DFT results

r2SCAN+rVV10 predicts that trigonal MgI<sub>2</sub>(0001) deposited on trigonal Se(10-10) has an interface separation energy of 0.173 J/m^2, a minimum interfacial distance of 3.70 angstrom and a dipole potential step across the interface of -0.129 eV.
r2SCAN+rVV10 gives 413 MAX phase AlTi<sub>4</sub>N<sub>3</sub>(0001) deposited on C15 YRh<sub>2</sub>(111) an interface separation energy of 3.98 J/m^2, a minimum interfacial distance of 2.57 angstrom and a V<sub>CPD</sub> of 0.382 eV.